Simulation summary

We ran r2SCAN+rVV10 on (111)-oriented polar orthorhombic ZrO2 (space group Pca2_1) between short-circuited (0001)-oriented ruthenium electrodes (6 cation planes thick, hcp Ru strained to fit the film, abrupt single-domain model, polarization counted from cubic fluorite, with 1/2 F added for each outermost cation at its top interface, polarized toward the top interface, at the interface that the polarization points toward) (remark: not checked against measurements; the film became distorted at an interface; the film reconstructed here) and found that its max. height of film O above the film's terminating cation layer is 0.98 Å.